GGA-PBEsol predicts that a two-dimensional crystal of Cs2O (cesium oxide) has an IP of 1.93 eV.
vdW-DF-cx gives Ti6Al2O (titanium aluminum oxide) in P-3m1 a cell volume per atom of 14.9 Å³ per atom.